DFT results

With r2SCAN, we obtain for an ordered alloy with O on 1 of 16 Ge sites in Ge in Fd-3m (neutral Ge15O cell of symmetry Imm2, in tension along [111], other stresses relaxed) (remark: the cell distorts with no load, and only one orientation of that was followed) a volumetric strain at a tensile strain of 15% of 11.7 %, a volumetric strain at a tensile strain of 17.5% of 13.8 %, a volumetric strain at a tensile strain of 20% of 15.8 % and a volumetric strain at a tensile strain of 22.5% of 18.3 %.

With PBEsol ΔSCF on r²SCAN+rVV10 geometries, we obtain for a surface Al atom (bonded to 3 O, and to O of the adsorbate; 1.5 Å below the adsorbate-free surface's top heavy atom) beside intact adsorbed Ti(OiPr)4 on amorphous Al2O3 with a surface OH density of 7.2 nm⁻² (surface concentration Γ = 0.45 nm⁻²) (remark: its lab check passed, but had no case like this; one small patch, and a learned potential made the glass; the surface is metastable, as it has a lower form; its calibration, in a metal, may not carry over; a bond of the surface opens) an Al 2p3/2 binding energy (referenced to the vacuum level of the adsorbate-free surface, calibrated to one measured line) of 79.31 eV.

Calculations on Y on Hf's site next to interstitial Cu in monoclinic HfO2 in P21/c (charge -1, spin 1/2, about C1 symmetry, nucleus: O with 4 Hf at 2.10 to 2.32 Å and 1 Cu at 2.19 Å, 2.19 Å from the atom with the most spin) with HSE06 (remark: this charge is never the stable one) yield a spin-up minus spin-down p occupation in the atom's PAW sphere of 0.047 electrons.

Calculations on Si on Zr's site next to Ta on Zr's site in monoclinic ZrO2 in P21/c (charge -1, atom: Ta with 7 O at 1.98 to 2.23 Å, part of the defect) with r2SCAN yield a ground-state Bader charge of Ta of 2.90 e.